Calculated properties

HSE06 on r2SCAN geometries predicts that an O atom (bonded to 1 Ga and 3 Zn at 1.88 to 2.01 Å) in amorphous Ga-Zn oxide (Ga:Zn = 1:5) (defect-free, quenched sample 3) (remark: such values missed their lab check; a learned potential made the glass) has an electric quadrupole coupling constant C_Q of the O-17 nucleus of 1.50 MHz. rev-vdW-DF2 predicts that an ordered monolayer of the phosphonic acid C2H7O3P (R-PO(OH)2 → RPO3H* + H*, R = ethyl, H* on a surface anion) on bare GaN(10-10) (2.43 molecules per nm², 2 per cell) (remark: protons moved, so the layer isn't quite the equation's product) has an average number of bonds anchoring the adsorbate to the surface of 2 per molecule and an average O–Ga bond length (molecule–surface) of 1.86 angstrom. r2SCAN molecular dynamics gives one impact of a neutral 15 eV Ar atom on a-Si3N4 with F and NH (rearranged structure) (normally incident, offset 0.1 Å from the centre of the widest interatomic gap at the top, straight-line path 0.24 Å from the H 1.7 Å below the top and 0.37 Å from the N 2.5 Å below the top, T_s = 0 K, depth positive into the host from its highest atom, negative above) (remark: the total energy wasn't well conserved; one trajectory, not a mean; a learned potential made the glass) a kinetic energy (KE) of the bombarding particle after 1.3 fs of 15.04 eV, a kinetic energy (KE) of the bombarding particle after 8.8 fs of 14.98 eV, a kinetic energy (KE) of the bombarding particle after 16.3 fs of 14.04 eV, a kinetic energy (KE) of the bombarding particle after 24.3 fs of 9.68 eV, a kinetic energy (KE) of the bombarding particle after 29.4 fs of 6.09 eV and a kinetic energy (KE) of the bombarding particle after 36.6 fs of 2.89 eV. ωB97M-V//ωB97X-D3(BJ) gives the gas-phase dissociation Ru(vtms)(CO)3 → Ru(CO)3 + SiMe3(vinyl) (vtms: vinyltrimethylsilane) (remark: not checked against measurements) a 0 K bond dissociation energy of 1.73 eV. LAK on r2SCAN geometries gives an O atom (bonded to 2 Ga and 1 Zn; 2.67 Å from the defect) at an O vacancy holding one H (charge +1; as H on metal; the missing O was bonded to 2 Ga and 1 Zn; nearest metals Ga at 2.1 Å, Zn at 2.4 Å, Ga at 2.5 Å, Ga at 2.6 Å and Zn at 3.2 Å) in amorphous Ga-Zn oxide (Ga:Zn = 2:1) (remark: such values missed their lab check; a learned potential made the glass) an electric quadrupole coupling constant C_Q of the O-17 nucleus of 4.78 MHz. HSE06 gives the Te_O defect in monoclinic hafnium oxide (charge -1, spin 1/2, on the O site with 3 Hf at a mean 2.08 Å, about C1 symmetry, nucleus: Hf with 7 O at 2.04 to 2.28 Å, 3.03 Å from the atom with the most spin) an integrated spin magnetization in the atom's Voronoi volume of 0.173 electrons, a site-projected net spin of s character (PAW sphere) of 0.001 electrons, a p-orbital spin population in the atom's PAW sphere of 0.003 electrons and a d-projected spin magnetization within the atom's PAW sphere of 0.148 electrons. r2SCAN ΔSCF gives the (Zr_Ga + Be_Ga) complex in β-gallium oxide (charge 0, on the Ga site with 4 O at 1.84 to 1.87 Å and the Ga site with 6 O at 1.94 to 2.08 Å, atom: Zr with 6 O at 1.97 to 2.30 Å, part of the defect) (remark: such values missed their lab check, which had only other elements) a Zr 3d core-level binding energy shift relative to substitutional Zr on the Ga site in charge state +1 of -0.52 eV, an initial-state component of the Zr 3d XPS chemical shift, referenced to zirconium substituting for gallium in the +1 charge state of -0.51 eV and a final-state contribution to the Zr 3d core-level shift relative to Zr on the Ga site in charge state +1 of -0.01 eV. DD-PBE0 on HSE06 geometries predicts that the Mo_Si defect in beta-silicon carbide (3C polytype, +1 charge state, spin 1/2, roughly D2d symmetry) has a total spin population on the C atoms of 0.09 electrons, a total spin population on the Mo atoms of 0.76 electrons and a total spin population on the Si atoms of 0.14 electrons. r2SCAN molecular dynamics predicts that one impact of a neutral 25 eV Ne atom on clean Si(100)-p(2×2) (buckled dimers) + 13.5 F/nm² (incidence ⊥ surface, F 0.72 Å off the incident axis at height 1.0 Å, Si 1.81 Å off it at depth 0.2 Å, slab T = 0 K, depth from the top host atom (+ below, − above)) (remark: one trajectory, not a mean) has a ΔE_pot at 188.3 fs of 10.99 eV and a ΔE_pot at 482.3 fs of 6.62 eV. B3LYP-D4/C-PCM predicts that the second transition state of Si-Si bond rupture in SiF3-SiH2OH, modelling silicon, by OH⁻(aq) (3 further explicit waters, etchant at 1 mol/L, associative path; at this point: Si-O forms, Si-Si breaks and H transfer) has a Si–Si_LG distance (LG: leaving group) of 3.055 angstrom, an imaginary-mode frequency ν_i (magnitude) of 125 cm⁻¹, a forming Si–O bond distance of 1.743 angstrom and an angle between the incoming and leaving groups at the reaction center of 79 deg. PBEsol ΔSCF on r2SCAN+rVV10 geometries gives a Zr atom (in C7H12NOZr; bonded to O, N and 5 C, and to 3 O of the surface) of the adsorbed product of the step O-Zr(C5H5)(NMe2)2* + H2O → O-Zr(C5H5)(NMe2)(OH)* + HNMe2 (earlier: ZrCp(NMe2)3 binds at O-H and loses NMe2 as HNMe2) on hydroxylated hexagonal La2O3(0001), with 10.0 OH per nm² (coverage 0.83 per nm²) (remark: not checked against measurements; one of several forms of this termination; the surface is metastable, as it has a lower form; the product may have lower forms; a little less sure, as it converged slowly; less sure for a transition metal in a compound) a ΔE_B(Zr 3d5/2) referenced to Zr bonded to 3 N and 5 C in gas-phase CpZr(NMe2)3 of -0.81 eV. HSE06 (partly with r2SCAN force constants) + T-matrix and Boltzmann transport predicts that Sb on Ga's site in ZnInGaO4 [R3m] (ordered model, neutral, 1e20 defects/cm³) (remark: the same calculation in r2SCAN missed its lab check; the real, disordered material conducts heat much less well) has a mean defect-induced phonon scattering rate at 0.5 THz of 0.078 ns⁻¹, a mean defect-induced phonon scattering rate at 1 THz of 2.8 ns⁻¹ and a mean defect-induced phonon scattering rate at 2 THz of 62 ns⁻¹. ωB97M-V//ωB97X-D3(BJ) gives the gas-phase dissociation Se(NEt2)(OH)⁻ → Se(NEt2)⁻ + OH (remark: not checked against measurements) a dissociation energy (T = 0 K) of 1.33 eV. HSE06 at r2SCAN's lattice gives the (N_i + Ga_Al) complex in aluminum nitride (-3 charge state, slightly distorted from Cs to C1 symmetry) a defect bond length d_N-Al (shortest) of 1.785 angstrom. r2SCAN gives a Zn atom (bonded to 4 O and 1 H; to 5 O without the defect; 1.92 Å from the defect) at an O vacancy holding one H (charge +1; as H on metal; the missing O was bonded to 3 In and 1 Zn; nearest metals In at 2.0 Å, Zn at 2.0 Å, In at 2.3 Å, In at 2.4 Å and Ga at 3.2 Å) in amorphous In-Ga-Zn oxide (In:Ga:Zn = 2:1:1) (remark: not checked against measurements; a learned potential made the glass; without the cell's charged background, about 0.2 eV higher per unit of positive charge; with the core hole its sign may differ) a Zn 1s binding energy shift in the initial-state approximation, relative to the Zn mean in the pristine film of 0.24 eV and a defect-induced initial-state shift in the Zn 1s binding energy of the same atom of 0.66 eV. RPBE ΔSCF on r2SCAN+rVV10 geometries gives a C atom (bonded to H, 2 C and Co, and to Ru of the surface) of intact adsorbed CoCp2 on RuAl(110) (clean surface) (surface concentration Γ = 1.00 nm⁻²) (remark: its lab check passed, but had no case like this; partly dissociated, with a bond stretched by over 18%; may be in another magnetic state; at best metastable, as a reacted form is lower) an E_B(C 1s) (E_F = 0, calibrated to one experimental line) of 284.20 eV. PBEsol gives an isolated W adatom on Cu(111) whose top layer contains Pb at a fraction of 1/4 (remark: not checked against measurements; the adatom is metastable, as it's lower once it enters or rearranges the surface; functionals disagree on its spin; the added element's arrangement is assumed) a hopping diffusion barrier E_hop along the lowest-barrier direction of 0.913 eV and an activation energy for adatom exchange with a surface atom of 1.128 eV. r2SCAN+rVV10 gives a Ru atom (bonded to 4 O) of intact adsorbed RuO4 on Si0.5Ge0.5(100), with OH on each dimer's Si and H on its Ge, on alternate sides of the row (coverage 0.82 per nm²) (remark: one random arrangement of the alloy; at best metastable, as a reacted form is lower; a bond of the surface opens) a shortest Ru–O bond length of 1.67 angstrom, a longest Ru–O bond length of 1.91 angstrom and a height z (z = 0 at the top heavy atom of the adsorbate-free surface) of 1.9 angstrom. HISS + one-dimensional multiphonon theory with HSE06 coupling gives the Os_Ga defect in gallium phosphide (total magnetic moment 2 μB for q = -1 and 3 μB for q = -2) (remark: the spin is unsure; such values missed their lab check badly, and real capture can be far faster) a direct multiphonon electron capture cross-section at 300 K, charge state -1 of 2.7e-17 cm². r2SCAN predicts that an O vacancy near the interface of amorphous La2O3 on amorphous HfO2 (3.2 Å into the amorphous HfO2 from interface 2, at a site bonded to 3 Hf, Fermi level at the VBM of amorphous La2O3, against O2 molecules) (remark: one site in one model; not checked against measurements) has a ΔH_f (q = +1) of 3.63 eV, a ΔH_f (q = 0) of 6.45 eV, a ΔH_f (q = -1) of 9.80 eV and a ΔH_f (q = -2) of 13.42 eV. PW6B95-D3(BJ)//ωB97X-D3(BJ) gives the gas-phase silylation Ni(EtCp)2 + SiH4 → Ni(EtCp)(SiH3) + EtCpH (EtCpH: 1-ethylcyclopentadiene) (remark: not checked against measurements) a 298 K activation enthalpy for the triplet channel measured from the separated-reactant asymptote of 156.2 kJ mol⁻¹. DD-PBE0 on HSE06 geometries predicts that Hg on In's site in bixbyite In2O3 [Ia-3] (charge 0, spin 1/2, on the In site with 6 O at a mean 2.19 Å, about C2 symmetry, nucleus: In with 6 O at 2.13 to 2.23 Å, 2.21 Å from the atom with the most spin, mean of 2 alike) has a C_Q(¹¹⁵In) of 119 MHz and an integrated spin magnetization in the atom's Voronoi volume of -0.001 electrons. PBEsol ΔSCF on r2SCAN+rVV10 geometries gives a surface Co atom (bonded to 9 Co, and to Cl and W of the adsorbate; level with the adsorbate-free surface's top heavy atom; one of 3 alike) beside the adsorbed product of the step WCl5 → WCl4* + Cl* on clean (0001) surface of cobalt (surface concentration Γ = 1.19 nm⁻²) (remark: its lab check passed, but had no case like this; the program warned about the relaxation's electronic state; its calibration, in a metal, may not carry over; the product may have lower forms; about the mean of a spin-split line) an E_B(Co 2p3/2) (E_F = 0, calibrated to one experimental line) of 778.23 eV. HSE06 (relaxed in HSE06) predicts that interstitial F in amorphous In-Ga-Zn-O with an In:Ga:Zn atomic ratio of 1:1:2 (site where it relaxes to a fluoride ion in the -1 charge state, F coordinated to two In (2.19, 2.20 Å) and one Zn (2.27 Å), Fermi level at the CBM, referenced to ½F2) (remark: a learned potential made the glass; not checked against measurements; one site in one model) has a charged-state formation energy (q = -1) of -3.47 eV.